isolated slab with 8 metal-atom layers built from bulk P21/c Hf0.5Zr0.5O2 in the (-101) orientation, alternating Hf and Zr planes, 3 O adsorbed as peroxide on each surface per 35 Å² cell by r2SCAN+rVV10 (remark: not checked against measurements) → mean surface M–(μ_3-O) bond distance 2.09 Å, average q_Bader of surface O bound to 3 cations -1.28 e, mean bond length of peroxide O bound to 1 cation (at the surface) 1.99 Å, mean Bader charge of peroxide O bound to 1 cation (at the surface) -0.54 e, mean bond length of peroxide O bound to 2 cations (at the surface) 2.21 Å, mean Bader charge of peroxide O bound to 2 cations (at the surface) -0.64 e
substrate-free ZrO2 film with a thickness of 2 cation layers, cut parallel to the (111) plane of the polar Pca21 crystal, polar axis along c, 4 × (O → 2 F) per face per 46 Å² cell, face polarity as cut by r2SCAN+rVV10 (remark: not checked against measurements; the film left that phase as it relaxed, and what it became depends on the search; the phase may yet survive in DFT) → mean bond distance from O to its 3 nearest-neighbor cations at the surface the polarization points toward 2.09 Å, average Bader charge of 3-fold coordinated O on the positive polar surface -1.28 e
substrate-free HfO2 film with a thickness of 5 cation layers, cut parallel to the (111) plane of the polar Pca21 crystal, unpassivated film, in-plane lattice biaxially strained by -3%, c is the polar axis, surface names follow its pre-relaxation polarization by r2SCAN+rVV10 (remark: not checked against measurements; the film left that phase as it relaxed, and what it became depends on the search) → average M–O_3c bond length on the negative polar face 2.18 Å, average net Bader charge of O with 3 cation neighbors at the P− surface -1.34 e, average M–O_4c bond length on the negative polar face 2.17 Å, average net Bader charge of O with 4 cation neighbors at the P− surface -1.34 e